monoclinic Co4Fe8V3O30P3 (C2) was studied in r2SCAN+U, where its shear modulus equals 58 GPa and its Young's modulus equals 153 GPa. MgBeTe2 (I-42d) was studied in HSE06, where its formation energy equals -0.73 eV/atom. Within r2SCAN+rVV10, triclinic silver platinum molybdenum telluride Ag2PtMoTe6 (P-1) is found to have a magnetic moment of 0.00 μB/atom. Within r²SCAN, trigonal intermetallic TiWSn2 (P-3m1) is found to have a magnetic moment of 0.05 μB/atom. cubic Be13Si2P6 (I-43m) was studied in HSE06, where its theoretical band gap equals 0.96 eV. Within r²SCAN, Co2NbSi (P21/m) is found to have a density of 7.83 g/cm³, an energy above competing phases of 74 meV/atom, a cohesive energy of 5.58 eV/atom and a states at Fermi level of 0.47 per eV per atom. Within r2SCAN+rVV10, triclinic magnesium zirconium tin oxide MgZrSnO4 (P-1) is found to have a density of 4.64 g/cm³, an energy above competing phases of 161 meV/atom and a cohesive energy of 5.99 eV/atom. Within r²SCAN, tetragonal chromium germanide Cr7Ge (P4/nmm) (spin-restricted) is found to have a formation energy of 0.24 eV/atom.